DFT results

r2SCAN gives TmSc(BO3)2 (R-3) a bulk modulus K of 169 GPa. PBEsol gives Ir2Si (Pnma) a bulk modulus K of 309 GPa.